crystal, space group, case, theory, remark, result
bulk solid phase of CoCl₂, R-3m, etch reaction CoCl2(s) + Hacac(g) → CoCl(acac)(g) + HCl(g), r²SCAN+rVV10, -, net reaction energy per atom removed 1.91 eV
OH-terminated amorphous SiO₂ (4.1 OH nm⁻²), -, "reaction O-H* + TiBr4 → O-TiBr3* + HBr, surface cell area 1.45 nm², p = 10 Pa", transition-state theory on r²SCAN+rVV10, this method missed its lab check on sticking probabilities; a higher saddle may lie on the way; a lower path may exist; one patch of a glass that a learned potential made; the slab has a lower form, "log10 kr (reverse reaction, kr in s⁻¹) at 250 °C 10.4; log10 of the reaction probability per impingement at T = 250 °C -2.7"
adsorbed CH₃N on the silicon-terminated (210) surface of TiSi (indexed with b < c < a), -, -, r²SCAN+rVV10//rev-vdW-DF2, the same calculation in rev-vdW-DF2 missed its lab check, "formation energy relative to CH₄(g), NH₃(g) and H₂(g) 0.01 eV"
HCO* → CO* + H* on Rh(211), -, -, harmonic transition-state theory on rev-vdW-DF2, this method missed its lab check on barriers, log10 of the rate constant of the forward reaction in s⁻¹ at 200 °C 13.0; log10 of the rate constant of the forward reaction in s⁻¹ at 300 °C 13.1; log10 of the rate constant of the forward reaction in s⁻¹ at 400 °C 13.1; log10 of the backward rate constant in site⁻¹ s⁻¹ at 300 °C and unit coverages 2.6
the (321) twin boundary in rutile TiO2, -, -, DFT (r2SCAN), may depend on the cell's size; a lower structure may exist; the boundary is a wide layer, maximum interstitial hole radius (hole center to nearest nucleus) 2.18 angstrom
a-InGaZnO₄ at a low density of 5.24 g/cm³, -, "O atom (bonded to 2 In and 1 Ga at 1.81 to 2.20 Å), pristine structure from quench run 5", HSE06 on r²SCAN geometries, such values missed their lab check; a learned potential made the glass, NQCC C_Q for ¹⁷O 5.83 MHz
"monoclinic (P21/c) HfO2 with Y on 6.25% of the cation sites, Si on 3.12% of the cation sites and compensating vacancies on 1.56% of the O sites", -, "stress-free, one quasi-random Hf29Y2SiO63 cell", r²SCAN+rVV10, -, average Bader charge of Y 2.24 e; average Bader charge of Hf 2.72 e; average Bader charge of Si 3.30 e; average Bader charge of O -1.38 e
gaseous TiEtCl3⁻, -, "doublet, anion of: trichloro(ethyl)titanium", ωB97X-D3(BJ), -, r(Ti-C) (center to ligand) 2.095 angstrom; shortest center-to-ligand Ti-Cl distance 2.304 angstrom; longest centre–ligand distance r_max(Ti–Cl) 2.313 angstrom; smallest angle subtended at titanium by its carbon and chlorine neighbours 100 deg; maximum bond angle θ(C-Ti-Cl) 109 deg; θ_min(Cl–Ti–Cl) 109 deg
F_O defect in a-In-Ga-Zn-O with a cation ratio of In:Ga:Zn = 1:3:6, -, -, HSE06 (relaxed in HSE06), a learned potential made the glass; not checked against measurements, "standard deviation over sites of the reaction energy for filling the O vacancy from ½F₂ (charge 0 when empty, +1 when filled, Fermi level at the CBM) 0.33 eV; standard deviation over sites of the reaction energy for filling the O vacancy from ½F₂ (charge +2 when empty, +1 when filled, Fermi level at the CBM) 0.35 eV"
an isolated pair of neutral H and Re atoms, -, "lowest electronic state found, relative to the separate atoms", scalar-relativistic LDA, not checked against measurements, two-body interaction energy at 0.3 Å separation 503.9 eV; two-body interaction energy at 0.35 Å separation 346.3 eV; two-body interaction energy at 0.4 Å separation 245.8 eV
monoclinic Ga₂O₃, -, "oxygen–silicon defect pair (Oᵢ–Si_{Ga}), charge 0, spin 1/2, on the Ga site with 4 O at a mean 1.84 Å, about C1 symmetry, nucleus: Ga with 6 O at 1.93 to 2.10 Å, 2.49 Å from the atom with the most spin", PBEsol on HSE06 geometries, this charge is never the stable one; the isotropic part lacks core polarization, ⁶⁹Ga isotropic hyperfine coupling -20.7 MHz; Ga-69 dipolar hyperfine constant A_dip (A∥ = A_iso + 2A_dip) -0.62 MHz
oxygen vacancy in amorphous indium–gallium oxide (In:Ga atomic ratio 1:5), -, independent structural model 8 with 180 atoms, HSE06 (relaxed in HSE06) + transition-state theory with r²SCAN prefactors, a learned potential made the glass; not checked against measurements, lg(D / cm² s⁻¹) at 100 °C for q = +2 -21.5; lg(D / cm² s⁻¹) at 200 °C for q = +2 -17.2; lg(D / cm² s⁻¹) at 300 °C for q = +2 -14.5; lg(D / cm² s⁻¹) at 400 °C for q = +2 -12.5
zinc-blende InAs, F-43m, "Sn on As's site, charge -1, no free-carrier scattering", r²SCAN + T-matrix and Boltzmann transport, this method missed its lab check on dopants that give free carriers; the defect's scattering is probably a little low; the host's gap nearly or wholly closes in this functional, lattice contribution to the thermal conductivity at 300 K with 1 × 10¹⁷ defects per cm³ 24.2 W/mK; lattice component of the thermal conductivity at 300 K with 1 × 10¹⁸ defects per cm³ 24.0 W/mK; phonon contribution to the thermal conductivity at 300 K with 1 × 10¹⁹ defects per cm³ 22.5 W/mK; 300 K lattice thermal conductivity at a defect density of 1E20 cm-3 16.9 W/mK; lattice thermal conductivity at 300 K for a defect concentration of 1 × 10²¹ cm⁻³ 9.48 W/mK
2H-MoS2, P63/mmc, C on S's site, hybrid DFT (HSE06), -, (0/−) CTL above the VBM 0.67 eV; (0/−) CTL below the CBM 0.77 eV
"vacancy-compensated Mg-doped Pca2₁ ZrO₂, Mg on 6.25% of cation sites and vacancies on 3.12% of O sites", -, "σ = 0, single SQS configuration, Zr₃₀Mg₂O₆₂", r²SCAN+rVV10, not checked against measurements, cell length a 5.239 angstrom; cell parameter b 5.067 angstrom; unit-cell parameter c 5.096 angstrom
the gas-phase ion-pair formation e⁻ + TiF4(NHMe2) → TiF4⁻ + HNMe2⁺ + e⁻, -, -, ωB97M-V//ωB97X-D3(BJ), not checked against measurements, thermochemical threshold at 0 K 7.38 eV
"N-MoCl₄* on amorphous Si₃N₄ (4.3 NH₂ nm⁻², 4.3 NH nm⁻²) formed from MoCl₅ and N-H* by HCl elimination", -, "H2 adsorbed, 1.16 nm² of surface per supercell", transition-state theory on HSE06-D3(BJ)//r²SCAN+rVV10, not checked against measurements; one patch of a glass that a learned potential made; the precursor's own reaction is doubtful; the slab has a lower form, Arrhenius activation energy for molecular desorption (250 °C) 0.01 eV; log10 k_des (k_des in s⁻¹) for desorption of the intact molecule at 150 °C 12.5; log10 k_des (k_des in s⁻¹) for desorption of the intact molecule at 250 °C 12.5; log10 k_des (k_des in s⁻¹) for desorption of the intact molecule at 350 °C 12.5; log10 k_des (k_des in s⁻¹) for desorption of the intact molecule at 450 °C 12.5
"initially bare Ru(0001), after adsorbing 7.9 F per nm²", -, "removal of one surface atom as RuF4(g), 0.76 nm² cell", r²SCAN+rVV10, not checked against measurements; an upper bound, "energy cost of removal at the easiest site found, with any ligands abstracted from the surface 6.96 eV"
a-InGaO (In:Ga = 3:1), -, "Ga atom (bonded to 4 O; 3.39 Å from the defect) at an O vacancy holding one H (charge +1; as H on metal; the missing O was bonded to 3 In and 1 Ga; nearest metals Ga at 1.7 Å, In at 2.2 Å, In at 2.5 Å, Ga at 3.3 Å and In at 3.4 Å)", HSE06 on r²SCAN geometries, such values missed their lab check; a learned potential made the glass, ⁷¹Ga quadrupolar coupling constant C_Q 21.5 MHz
gas-phase metathesis of NbBr₅ with SiH₃N(CH₃)₂ to form Nb(N(CH₃)₂)Br₄ and SiH₃Br, -, -, ωB97X-D3(BJ), -, "entropy of activation at 298 K and 1 bar (singlet pathway, from separated reactants) -209.1 J/(mol K); zero-point energy of the singlet transition state relative to the separated reactants 9.1 kJ/mol"
NH2 adsorbed on amorphous Al2O3 with 7.2 OH per nm², -, "coverage 0.90 per nm², intact", ωB97M-V//r²SCAN+rVV10, "not checked against measurements; one small patch, and a learned potential made the glass; the surface is metastable, as it has a lower form", adsorption energy E_ads (negative = exothermic) -0.98 eV
H₃PO₄-facilitated splitting of the B(OH)F-OSi(OH)₃ cluster (borosilicate glass model) at its B-O linkage by a water molecule in aqueous medium, -, "3 additional explicit water molecules, 1 M etchant, associative mechanism", ωB97M-V/SMD//B3LYP-D4, this method missed its lab check, "electronic energy of the entrance-channel complex relative to the separated-reactant asymptote -54.7 kJ/mol; relative electronic energy of TS1 (B–O bond forming, separated reactants = 0) -47.2 kJ/mol; electronic energy of adduct IM1 with respect to the separated reactants -67.9 kJ/mol; ΔE_elec of the H-transfer transition state TS2 vs. separated reactants -63.8 kJ/mol; E_elec rel. to isolated reactants (2nd intermediate, adduct) -63.5 kJ/mol; electronic energy of TS3 (B–O bond cleavage and H transfer) relative to separated reactants -28.8 kJ/mol"
subsurface interstitial O under the Co/Si-terminated CoSi(100) surface, -, "1.3 O atoms/nm², most stable site 2.15 to 4.3 Å deep", r²SCAN+rVV10 on rescaled rev-vdW-DF2 geometries, the same calculation in rev-vdW-DF2 missed its lab check on pure metals; the slab may have a lower magnetic state, energy with respect to surface-adsorbed O 3.62 eV
clean W(110) surface, -, "reaction Hf(NEtMe)4 → C12H31HfN4* + H* (by C-H scission; Hf(NEtMe)4 = tetrakis(ethylmethylamido)hafnium) at a full inhibitor layer of acetylacetone (enol) (bound by Hacac → C5H7O2* + ½ H2; 2.7 per nm²), less one molecule per cell,, surface cell area 1.48 nm², p = 10 Pa", transition-state theory on r²SCAN+rVV10, not checked against measurements; an unconfirmed saddle; other bonds change too; with estimated vibrations, "log10 kr (reverse reaction, kr in s⁻¹) at 250 °C 2.4"
dissociation of adsorbed C₂H₂ into CHC* and H* on Si-terminated t-WSi₂(112) (tetragonal), -, -, rev-vdW-DF2, -, C-H separation at the saddle point for the dissociating bond 1.74 angstrom; magnitude of the imaginary frequency at the transition state in the rigid-slab approximation 917 cm-1; Bader charge on the adsorbate in the transition state (net) -2.29 e; ZPE correction to the forward barrier -0.15 eV
gaseous boron tribromide (BBr3), -, "B atom (bonded to 3 Br), isolated molecule", HSE06 ΔSCF on r²SCAN+rVV10 geometries, -, B 1s XPS binding energy on the vacuum scale with single-line experimental calibration 199.30 eV; XPS chemical shift of B 1s vs. B bonded to 3 Cl in BCl₃(g) -0.68 eV
wz-AlN, -, unstrained, DFT (PBEsol), the same calculation in r2SCAN+rVV10 missed its lab check, kt2 (electromechanical coupling) 7.6 %
a-InZnO (In:Zn = 1:2), -, "Zn atom (bonded to 4 O; 3.58 Å from the defect) at an O vacancy (charge +2; the missing O was bonded to 3 In and 1 Zn; nearest metals In at 2.3 Å, Zn at 2.5 Å, In at 2.7 Å, In at 3.2 Å and In at 3.3 Å)", DFT (r2SCAN), "such values missed their lab check; a learned potential made the glass; the sign means little, as η is near 1", ⁶⁷Zn quadrupole coupling C_Q (eQV_zz/h) -24.0 MHz; electric field gradient asymmetry parameter 0.93
"slab model of the orthorhombic Pca21 HfO₂ (001) surface (free-standing, 6 cation layers)", -, "polar axis c, with 1 × (O²⁻ added on the positive face and O²⁻ taken off on the negative face) per 26 Å² cell, faces named by its polarization as cut", r²SCAN on r²SCAN+rVV10 geometries, "not checked against measurements; the film left that phase as it relaxed, and what it became depends on the search; rough, as the bare film leaves this phase", (E − E_bare)/N for N charge pairs placed on the film's surfaces -0.001 eV
[NbF₄(OH)(H₂O)] (solvent: water), -, "singlet state, distorted octahedral geometry", B3LYP-D4/C-PCM with no outer waters, -, highest vibrational wavenumber in the harmonic approximation 3808 cm-1
gas-phase dissociative ionization e⁻ + MoCpH(CO) → MoH(CO)⁺ + Cp + 2 e⁻, -, -, r²SCAN-D4//ωB97X-D3(BJ), not checked against measurements, thermochemical threshold at 0 K 11.02 eV
gas-phase dissociative electron attachment e⁻ + InMe2(NCO) → InMe(NCO) + CH3⁻, -, -, CCSD(T)//ωB97X-D3(BJ), not checked against measurements, thermochemical threshold at 0 K 2.64 eV